Calculated properties

Compound  Space group  System  Theory  Result
rhombohedral GaAlS3  R-3  -  SevenNet-l3i5 (machine-learned potential)  mean atomic volume 18.1 A^3/atom
K2NiF4-type C2S  -  (110)-plane biaxial strain: +1%  PBEsol  m_e* 0.61 mₑ